Calculated properties

According to PBE, Ca<sub>2</sub>HfO<sub>6</sub>Sn (#99) has an electron effective mass of 0.43 m0.

At the HSE06@PBE level, the ordered Sn<sub>0.5</sub>Si<sub>0.5</sub>O<sub>2</sub> (010) surface (#65) (12.9 Å film) shows an ionisation energy of 8.6 eV.